{"formula": "4H-SiC", "sg": "P63mc", "case": "Mg on Si's site next to vanadium (V, which isn't a vacancy) on Si's site, 4H polytype, charge -2, spin 1/2, on the quasi-cubic site of Si and the quasi-cubic site of Si, about C1 symmetry, nucleus: V with 4 C at 1.85 to 2.01 Å, part of the defect and with the most spin", "xc": "DD-PBE0 on HSE06 geometries", "Voronoi spin population of the atom [electrons]": 0.997}